When grain boundary diffusion of Cl along the Σ5 (210)[001] symmetric tilt grain boundary in fcc Cu is calculated with RPBE (remark: the same calculation in r2SCAN missed its lab check; may depend on the cell's width), the activation energy in the easiest direction minus the bulk's is -0.38 eV and the activation energy in the easiest direction minus the bulk's, plus the segregation energy is -1.58 eV. We ran GGA-PBEsol on Ta diffusion along the Σ13 (31-40)[0001] symmetric tilt grain boundary in hcp Ru (remark: the same calculation in r2SCAN missed its lab check; may depend on the cell's width) and found that its activation energy in the easiest direction minus the bulk's is -1.86 eV and its activation energy in the easiest direction minus the bulk's, plus the segregation energy is -2.87 eV.